| compound | system | method | remark | result |
|---|---|---|---|---|
| SiCl$_{4}$ on Si-precovered (15.3 nm⁻²) Ni-terminated δ-Ni$_{2}$Si(100), b<a<c | 1.05 nm² surface supercell | rev-vdW-DF2 | - | longest Cl-Si bond length within the adsorbate 2.04 Å |
| SiHCl3 adsorbed on Si-terminated tetragonal MoSi2(112) precovered with 6.5 Br per nm² | 1.24 nm² cell | rev-vdW-DF2 | the surface itself rearranges; the layer rearranges into a lower form than its reference | longest Cl-Si bond length within the adsorbate 2.05 Å; Si-H bond length within the adsorbate 1.48 Å |
| Si2Cl6 adsorbed on Si-terminated PtSi(011) (axes b < a < c) precovered with 5.1 F per nm² | 1.58 nm² cell | rev-vdW-DF2 | - | longest Cl-Si bond length within the adsorbate 2.06 Å; Si-Si bond length within the adsorbate 2.34 Å |